Calculated properties

| formula | space group | functional | mean distance from Rb to its 11 nearest neighbours [Å] |
|---|---|---|---|
| Rb2PdSSe | Cm | r²SCAN | 3.568 |